HSE06 (partly with r2SCAN force constants) + T-matrix and Boltzmann transport gives Se_{N} in β-Si3N4 (site: N 2c (3-fold axis), charge state: -1, 1E20 defects/cc, w/o free-carrier scattering, directional avg.) (remark: the same calculation in r2SCAN missed its lab check on dopants that give free carriers; the defect's scattering is probably a little low; may not be converged in the phonon mesh; this method makes the pure crystal's conductivity far too high) a κ_ph at 300 K for a 20 nm phonon-boundary scattering length of 16.2 W/m-K, a κ_ph at 300 K for a 100 nm phonon-boundary scattering length of 28.6 W/m-K and a κ_ph at 300 K for a 1000 nm phonon-boundary scattering length of 45.8 W/m-K.

PBEsol (partly with r2SCAN force constants) + T-matrix and Boltzmann transport predicts that Ce_{Al} in wurtzite AlN (P6_3mc) (1 × 10²⁰ cm⁻³ neutral defects, each with 1 unpaired spin) (remark: the same calculation in r2SCAN missed its lab check; leaves out scattering by the defect's spin or reorientation; sensitive to a small gap between the defect's levels) has a κ_lat perpendicular to c at 300 K of 101 W/m-K and a lattice thermal conductivity along the c axis at 300 K of 104 W/m-K.